Simulation summary

HSE06 gives a hydrogen–aluminum defect pair (H_i–Al_Ti) in rutile (TiO2) (charge +1, spin 1/2, about C1 symmetry, nucleus: O with 2 Ti at 1.85 to 2.06 Å and 1 Al at 1.95 Å, 2.68 Å from the atom with the most spin) a principal component of A(¹⁷O) with the smallest absolute value of -2.65 MHz, an intermediate-magnitude principal value of the ¹⁷O hyperfine tensor of -2.78 MHz, a principal component of A(¹⁷O) with the largest absolute value of -15.5 MHz and a core-polarisation term of the isotropic ¹⁷O HFCC of 3.35 MHz.
r2SCAN molecular dynamics predicts that one impact of a neutral 5 eV H atom on Si(100)-(2×1), with one H on each dimer atom (incident along the normal, aimed at a point 0.1 Å from the highest Si atom, on a line that passes 0.58 Å from H 1.4 Å above the top and 0.10 Å from Si at the top, slab at 0 K, depths below the host's highest atom, negative above it) (remark: the total energy wasn't well conserved; one trajectory, not a mean) has a potential energy gain after 0.3 fs of -0.01 eV, a potential energy gain after 2.3 fs of -0.03 eV, a potential energy gain after 4.4 fs of -0.05 eV, a potential energy gain after 6.4 fs of -0.03 eV, a potential energy gain after 8.7 fs of 1.08 eV and a potential energy gain after 11.5 fs of 2.55 eV.
r2SCAN + T-matrix and Boltzmann transport gives iron in an interstitial position (Fe_i) in wurtzite ZnO (q = +2, S = 4/2, without phonon–carrier scattering, orientational average) (remark: this method missed its lab check on dopants that give free carriers; the defect's scattering is probably a little low; leaves out scattering by the defect's spin or reorientation) a defect concentration giving Δκ_L/κ_L,0 = −10% at 300 K of 9e+18 per cm³ and a defect concentration giving Δκ_L/κ_L,0 = −50% at 300 K of 1.3e+20 per cm³.
PBEsol on HSE06 geometries gives a titanium–sulfur defect pair (Ti_Al–S_N) in 2H-AlN (charge +1, spin 1/2, about Cs symmetry, nucleus: S with 3 Al at 2.21 Å and 1 Ti at 2.36 Å, part of the defect, 2.36 Å from the atom with the most spin) a C_Q(³³S) of 0.36 MHz and a N↑ − N↓ in the atom's Voronoi cell of 0.035 electrons.
RPBE gives trivalent Si center back-bonded to two Si atoms and one O atom near the Si(001)/HfO2 interface (0.4 Å into the Si from interface 1, the upper (001) face of Si against HfO2, total charge 0, reaction: Si-H + H′2 → Si-H′ + HH′) (remark: one path at one site in one model; the same calculation in HSE06 missed its lab check) an E_IS − [E(neutral passivated site) + E(H2, gas)] of 0.54 eV and a transition state (TS) energy with the non-interacting neutral passivated defect and H2 gas molecule as the reference of 2.50 eV.
RPBE predicts that a Si dangling bond (backed by two Si and one O) near the interface of HfO2/SiO2 on Si(001) (model 2) (0.5 Å into the Si from interface 1, the upper (001) face of Si against SiO2, total charge 0, reaction: Si• + H2 → Si-H + H) (remark: one path at one site in one model; the same calculation in HSE06 missed its lab check) has a reaction energy at infinite separation of reactants and products of 1.08 eV.
r2SCAN on r2SCAN+rVV10 geometries gives a surface Ti atom (bonded to 5 N, and to Si of the adsorbate; 0.1 Å below the adsorbate-free surface's top heavy atom) beside intact adsorbed SiCl2 on bare TiN(100) (coverage 0.86 per nm²) a Bader atomic charge q(Ti) in the electronic ground state of 1.74 e and a Q_Bader of Ti (final state, incl. core-hole charge) of 1.36 e.
PBEsol predicts that Nb/Ta(110), single adatom at a close-packed step (remark: the same calculation in r2SCAN+rVV10 missed its lab check on barriers) has a hop barrier on the terrace at the top of the step of 0.403 eV, a barrier to adatom hopping along the ascending step edge, on the lower terrace side of 0.474 eV, a step-descent barrier by hopping, from the upper step edge of 1.986 eV, an excess energy of the hop-down transition state over the terrace-hop transition state of 1.410 eV, an E_ex for descent of the step (from the upper edge) of 0.394 eV and a saddle-point energy for step descent by exchange relative to the terrace-diffusion saddle point of -0.182 eV.
r2SCAN predicts that an O atom (bonded to 2 In and 2 Zn; 3.74 Å from the defect) at an O vacancy with one H 2.2 Å away (charge -1; as H on metal; the missing O was bonded to 1 Ga and 2 Zn; the metals nearest to the vacant site are Zn at 1.6 Å, Ga at 1.7 Å, Zn at 1.7 Å, Zn at 2.7 Å and Zn at 3.3 Å) in InGaZnO4 with an amorphous structure (remark: such values missed their lab check; a learned potential made the glass; it may ionize in a larger cell; metals trap two of the electrons, and in HSE06 such forms are almost never as stable as charge +1) has an electric quadrupole coupling constant C_Q of the O-17 nucleus of -3.10 MHz and a η_Q of 0.10.
r2SCAN predicts that the RhAl Σ3 (111)[1-10] symmetric tilt grain boundary (CsCl-type structure) (extension normal to the interface at 0 K, in-plane cell vectors frozen, 28-site bicrystal, minimum width 4.2 Å, interfaces 12 Å apart, 450 eV kinetic energy cutoff, strain relative to the solute-free bicrystal length, tensile stress positive) has a σ_nn(ε = 12%) of 17.3 GPa.
r2SCAN+rVV10 gives H-capped 4H-SiC(000-1) with 9.2 H per nm² swapped for Br (one H on every top C before exchange) (periodic surface cell, 0.98 nm² in area) (remark: a rebuilt layer, which a real surface needn't reach; on the hexagonally stacked one of this polytype's two terraces) a mean Bader charge of added Br bonded to 1 Si of -0.70 e and a d(Br-Si), mean for added Br bonded to 1 Si of 2.200 Å.
dielectric-dependent range-separated hybrid r2SCAN gives interstitial Co inside the layer in free-standing monolayer InSe (remark: the defect holds the carrier little better than the perfect sheet does; such values missed their lab check) a transition level ε(+2/+1) measured from the VBM of -0.11 eV, a transition level ε(+2/+1) measured down from the CBM of 3.29 eV and a vacuum-aligned ε(+2/+1) of -7.06 eV.
PBEsol gives perovskite BaTiO3 with 2 N for O and 1 O vacancy in 8 formula units (lowest arrangement found, stress-free, space group P1, pseudocubic axes a ≤ b ≤ c) (remark: the same calculation in PBEsol on the r2SCAN+rVV10 structure missed its lab check) an ε_∞,aa of 6.31, an ε^∞_bb of 6.26 and an ε_∞ along c of 6.02.
PBE0-D3(BJ) on r2SCAN+rVV10 geometries predicts that the reaction Na-O + NH3 → Na-NH2 + H-O of one molecule with one Na-O bond in amorphous-phase Na2Si2O5 (one Na–O bond (2.27 Å, chosen for a low saddle-point energy), Na under attack 4-fold coordinated by O, leaving O shared by 1 Si and 3 Na at 88°, 120° and 139° to the bond) (remark: barely checked against measurements; a learned potential made the glass; other bonds change too; probably about 0.2 eV too low, to judge by coupled cluster on molecules; the search is unsure in glasses with a metal; a higher saddle may lie on the way) has an activation energy E_a from the lowest-energy pre-reaction state at the bond of 1.22 eV.
r2SCAN gives an O atom (bonded to 1 In and 2 Ga; 3.30 Å from the defect) at an O vacancy (charge 0; the missing O was bonded to 2 In and 1 Ga; nearest metals Ga at 1.6 Å, In at 1.7 Å, In at 2.7 Å, In at 2.9 Å and Ga at 3.4 Å) in amorphous In-Ga mixed oxide with a molar In-to-Ga ratio of 1:2 (remark: not checked against measurements; a learned potential made the glass; with the core hole its sign may differ) an initial-state ΔBE(O 1s) vs. the O mean in the defect-free film of 0.36 eV and a ΔE_B(O 1s, initial state) with respect to the same site in the defect-free cell of 0.02 eV.
all-electron r2SCAN ΔSCF on r2SCAN+rVV10 geometries predicts that an F atom (bonded to C; one of 2 alike) of gaseous difluoromethane (CH2F2) (gas phase, single molecule) has a F 1s core-electron binding energy shift (ΔCEBE) relative to F bound to H in an isolated HF molecule of -0.58 eV.
HSE06 on r2SCAN geometries predicts that an extra Ag atom in amorphous sp²-bonded BN (in charge state -1, E_F = (E_VBM + E_CBM)/2, averaged over the most favourable site per cell) (remark: not checked against measurements; the glass is a bond-switching model; the guest binds to a flaw of the glass in some cells; the glass settled further in some cells) has a solution energy relative to an isolated Ag atom of -0.19 eV.
r2SCAN+rVV10 predicts that the etch step CH3F(g) → CH3 (on 1 O) + F (on 2 Ga), with the surface's Ga-O parted (CH3F breaking its C-F bond) on β-Ga2O3(010) (clean surface) (simulation box with 1.37 nm² in-plane area) (remark: not checked against measurements; the surface is metastable, as it has a lower form) has an initial-state adsorption energy E_ad (negative for binding) of -0.89 eV and a product energy relative to the separated reactants of -2.11 eV.
HSE06 gives rhenium incorporated on the magnesium sublattice (Re_Mg) in Mg3CdTe4 (P-43m, cubic) (ordered alloy, chemical potentials referenced to the elemental phases) (remark: a hybrid suits this metal reservoir poorly; not checked against measurements) a defect formation energy at mid-gap of 5.07 eV, a favoured charge state with the Fermi energy at the middle of the band gap of 0.00 e, a formation energy at the VBM for charge state +2 of 3.63 eV, a formation energy at the VBM for charge state +1 of 4.04 eV and a formation energy at the VBM for charge state 0 of 5.07 eV.
r2SCAN gives an O atom (bonded to 2 In and 1 Ga; 2.29 Å from the defect) at an O vacancy holding two H (charge 0; as two H on metals; the missing O was bonded to 3 In and 1 Ga; nearest metals In at 1.9 Å, In at 2.1 Å, Ga at 2.4 Å, In at 2.5 Å and In at 3.9 Å) in amorphous In-Ga mixed oxide with a molar In-to-Ga ratio of 1:1 (remark: such values missed their lab check; a learned potential made the glass) an electric quadrupole coupling constant C_Q of the O-17 nucleus of 6.16 MHz and a η_Q of 0.12.
PBEsol ΔSCF on r2SCAN+rVV10 geometries gives a surface Co atom (bonded to 9 Co, and to Ti of the adsorbate; 0.1 Å below the adsorbate-free surface's top heavy atom; one of 2 alike) beside the adsorbed product of the step TiCl3* → TiCl2* + Cl* (earlier: TiCl4 dissociates at its bond to Cl) on clean Co(0001) (adsorbate coverage of 1.19 per nm²) (remark: its lab check passed, but had no case like this; the product may have lower forms; about the mean of a spin-split line) a Co 2p3/2 BE shift from the substrate signal of 0.06 eV.
r2SCAN predicts that C trapped at a vacancy of V in VSi2 (P6222) (C next to 4 Si and 1 V, including the vacancy's formation, C taken from diamond, removed V referred to the pure element) (remark: not checked against measurements) has a solution energy E_sol excluding zero-point energy of 5.12 eV.
detailed balance with unit sticking on RPBE//rev-vdW-DF2 predicts that Al(CH3)Cl2 adsorbed on Al/Ru-terminated RuAl(110) (remark: the same calculation in rev-vdW-DF2 missed its lab check on binding energies) has a log10 of the desorption rate constant in s⁻¹ at 200 °C of 6.6, a log10 of the desorption rate constant in s⁻¹ at 300 °C of 8.4 and a log10 of the desorption rate constant in s⁻¹ at 400 °C of 9.6.
HSE06 gives a complex of hydrogen with silicon-site sulfur close to where Si3N4 meets (001)-oriented Si (at a depth of 3.3 Å in the Si from interface 1) (remark: one site in one model; not checked against measurements) a binding energy (positive = bound) relative to interstitial H located 8.5 Å into the Si, with the Fermi level at the Si valence band maximum of 0.27 eV and an energy required to move the bound H to an interstitial site 8.5 Å into the Si when the Fermi level lies at mid-gap of Si of 1.40 eV.